DFT results

* IrSn2 in Fm-3m, Co-for-Ir substitution (CoIr), 1 in every 8 substituted: GGA-PBEsol density of states within about 0.4 eV of the Fermi level 0.466 states/eV per atom
* Ni6AgIn4Bi in Imm2: r2SCAN meta-GGA density of states within about 0.4 eV of the Fermi level 0.506 states/eV per atom
* Al4LaPd2Ru in R-3m, neutral N at an interstitial site (N_i), 32 atoms per supercell: DFT-LDA density of states within about 0.4 eV of the Fermi level 0.390 states/eV per atom
* La4Mg3 in P2/m, neutral La monovacancy (VLa) (15-fold site), 28 atoms per supercell: HSE06 hybrid DFT density of states within about 0.4 eV of the Fermi level 1.080 states/eV per atom
* PdRh3Y4 in P4/mmm, Pt-for-Rh substitution (PtRh) (site 3 of 3), 1 in every 12 substituted: BEEF-vdW density of states within about 0.4 eV of the Fermi level 0.556 states/eV per atom
* Al2C2Hf3Nb in P3m1, Pb-for-Al substitution (PbAl) (next to 6 Al, 3 Hf and 3 Nb), 1 in every 8 substituted: r2SCAN meta-GGA density of states within about 0.4 eV of the Fermi level 0.298 states/eV per atom
* PdTi2Zn in F-43m, Sc-for-Ti substitution (ScTi) (next to 4 Pd and 4 Ti), 1 in every 16 substituted: SOGGA density of states within about 0.4 eV of the Fermi level 0.901 states/eV per atom, spin polarisation near the Fermi level 68.23 %, net spin moment of the cell 15.23 μB, largest spin moment on one atom 1.028 μB
* C3MoY3 in Cmcm, neutral C monovacancy (VC) (site 2 of 2), 28 atoms per supercell: r2SCAN meta-GGA density of states within about 0.4 eV of the Fermi level 0.527 states/eV per atom
* F6K3Zn in I4/m, neutral Li at an interstitial site (Li_i), 30 atoms per supercell: HSE06 hybrid DFT density of states within about 0.4 eV of the Fermi level 0.391 states/eV per atom
* InS2Sc4 in P21/m, I-for-S substitution (IS), 1 in every 8 substituted: r²SCAN+SOC density of states within about 0.4 eV of the Fermi level 0.631 states/eV per atom
* CFe2La2Si2 in C2/m: HSE06 hybrid DFT density of states within about 0.4 eV of the Fermi level 0.302 states/eV per atom
* α-titanium in P63/mmc: optPBE-vdW density of states within about 0.4 eV of the Fermi level 1.356 states/eV per atom
* La2Pt3Zn4In in P-4m2: MS-PBEl density of states within about 0.4 eV of the Fermi level 0.541 states/eV per atom
* Co3Cu5Ni2 in P3m1, Fe-for-Cu substitution (FeCu) (site 1 of 5), Fe doping level: 20%: r2SCAN meta-GGA density of states within about 0.4 eV of the Fermi level 0.709 states/eV per atom, spin polarisation near the Fermi level -59.03 %, net spin moment of the cell 9.834 μB, largest spin moment on one atom 2.907 μB
* Y2HfPt3Si4 in P-4m2: r²SCAN+SOC density of states within about 0.4 eV of the Fermi level 0.313 states/eV per atom
* pentaniobium trisilicide (Nb5Si3) in P63/mcm, Pb-for-Si substitution (PbSi), 1 in every 12 substituted: r2SCAN meta-GGA (remark: doubtful: the average over energy may be far from the value at the Fermi level itself, and can even change the other way) density of states within about 0.4 eV of the Fermi level 0.549 states/eV per atom
* CaCu6Si2 in P4/mmm: HSE03 density of states within about 0.4 eV of the Fermi level 0.241 states/eV per atom
* Fe3Ni4Pt in P-1: r2SCAN meta-GGA density of states within about 0.4 eV of the Fermi level 0.610 states/eV per atom, spin polarisation near the Fermi level -53.64 %, largest spin moment on one atom 3.132 μB
* CoMo5Nb6 in C2/m, neutral Co-on-Nb antisite (CoNb) (next to 1 Co and 7 Mo), 24 atoms per supercell: r²SCAN+rVV10 density of states within about 0.4 eV of the Fermi level 0.696 states/eV per atom, spin polarisation near the Fermi level 9.89 %, net spin moment of the cell 4.328 μB, largest spin moment on one atom 1.897 μB
* MgSc4Se8Y in R3m, neutral Sc monovacancy (VSc) (4-fold site), 28 atoms per supercell: DFT-LDA density of states within about 0.4 eV of the Fermi level 0.320 states/eV per atom
* Mo3NbTi2 in C2: r2SCAN meta-GGA density of states within about 0.4 eV of the Fermi level 0.887 states/eV per atom
* Al3Co2Ti in P4/mmm, Ge-for-Al substitution (GeAl) (8-fold site), 1 in every 12 substituted: vdW-DF3-opt2 density of states within about 0.4 eV of the Fermi level 0.629 states/eV per atom
* BPtRh2Sc in P4/mmm, neutral Pt-on-Rh antisite (PtRh), 30 atoms per supercell: r²SCAN+SOC density of states within about 0.4 eV of the Fermi level 0.338 states/eV per atom
* Al2C in P-3m1, Cd substituting for Al, 1 in 18: HSE06 hybrid DFT density of states within about 0.4 eV of the Fermi level 0.142 states/eV per atom
* Ag7PdPt in P-6: DFT-LDA density of states within about 0.4 eV of the Fermi level 0.361 states/eV per atom
* Nb5Ru in P4/mmm, neutral Nb monovacancy (VNb) (site 3 of 3), 24 atoms per supercell: HSE06 hybrid DFT density of states within about 0.4 eV of the Fermi level 0.684 states/eV per atom
* Ba3Zn4Si4 in C2/m: GGA-PBEsol density of states within about 0.4 eV of the Fermi level 0.352 states/eV per atom
* A15 GeV3 in Pm-3n, Si-for-vanadium substitution (Si_V), 1 in every 24 substituted: GGA-PBEsol density of states within about 0.4 eV of the Fermi level 1.055 states/eV per atom
* AgCa2Ga6Sn in P-4m2, neutral Sn-on-Ca antisite (SnCa), 30 atoms per supercell: GGA-PBEsol density of states within about 0.4 eV of the Fermi level 0.288 states/eV per atom
* Co2NiPdTe6 in R3, neutral Pd-on-Co antisite (PdCo) (next to 1 Pd and 6 Te), 30 atoms per supercell: SG4 density of states within about 0.4 eV of the Fermi level 0.646 states/eV per atom
* CrHf2Mn3 in R-3m: OFR2 (remark: doubtful) density of states within about 0.4 eV of the Fermi level 0.811 states/eV per atom, spin polarisation near the Fermi level 23.84 %, largest spin moment on one atom 1.430 μB
* LaZrNi4Ga2 in P-6m2, Fe substituting for Ni (10-fold site), 6.25% Fe: r2SCAN meta-GGA density of states within about 0.4 eV of the Fermi level 0.662 states/eV per atom